With DFT (r2SCAN), we obtain for the (100) surface of BaSr3Ga2Nb2O12 in P4/nmm a specific surface energy of 1.35 J/m².
As measured, CSi (hexagonal, P63mc) has a mean surface energy of 3 J/m². With DFT (r2SCAN), we obtain for 3C-CSi(331) in F4̄3m, No. 216 (remark: may be polar) a specific surface energy of 3.74 J/m².